Calculated properties

With DD-r²SCANH, we obtain for an Al-for-Ge substitution (Al(Ge)) in Zr2TiGeO8 [P2] (1 in 4) a calculated widest gap near the Fermi level of 2.675 eV, a calculated gap between filled and empty levels of 2.501 eV, a net spin moment of the cell of 1 μB and a largest spin moment on one atom of 0.454 μB.
With PBEsol, we obtain for a (001) film of HfTaSi (about 7 Å thick (on the ordered crystal's own axes), with Nb for the outermost Hf) a work function of 3.91 eV.
With HSE06, we obtain for the (010) surface of WSi2C3 [Imm2] (9.6 Å film) (remark: doubtful: it includes the strain energy of another functional's geometry) a surface energy of 1.33 J/m2.
Calculations on Co substituting for Fe (site 1 of 2) in α-FeMoO4 [C2/m] (1 in 4) with PBEsol yield a density of states within about 0.4 eV of the Fermi level of 0.367 states/eV per atom, a spin polarisation near the Fermi level of -97.58 %, a net spin moment of the cell of 15 μB and a largest spin moment on one atom of 3.458 μB.